Calculated properties

crystal, space group, case, functional, remark, result, experiment
InGa2AlO6, Cm, at 12 GPa, HSE06@PBE, -, calculated min. direct gap 4.222 eV, -
Na4NiTeO6, P-1, -, PBE+U, -, formation energy -1.81 eV atom⁻¹, -
CoNi5O6, P-3m1, +2.4% biaxial strain in the (0001) plane, DFT-HSE06, -, maximum site-projected spin moment 2.655 μB, -
KBi2, Fd-3m, -, DFT-PBEsol, -, lattice parameter a 9.451 Å; mass density 7.193 g cm⁻³; mean nearest-neighbour (NN) spacing 3.534 Å, a = 9.52 Å (cF24)
Hf2SSe3, -, two-dimensional (2D) nanosheet, DFT (LDA), -, mean nearest-neighbour (NN) spacing 2.569 Å; thickness excluding van der Waals radii 3.161 Å; lattice parameter a 3.649 Å; lattice parameter b 6.314 Å; average Hf-site bond length (6 nearest neighbors) 2.604 Å, -
Re3Rh5, Pmm2, -, DFT-PBEsol, -, mean atomic volume 13.8 A^3/atom, -
PrRh3C2, P6/mmm, -, PET-OMat-S (machine-learned potential), -, mean atomic volume 13.2 A^3/atom, -
Ta4Nb2N3, Cm, -1% biaxial strain in the (001) plane, DFT-r2SCAN, doubtful, strain energy per atom 3.779 meV atom⁻¹, -